Q: What does r2SCAN give for CaPtSi₃ (calcium platinum silicide) in I4mm?
A: The density of Si p states at the Fermi level is 0.168 per eV per atom of any kind.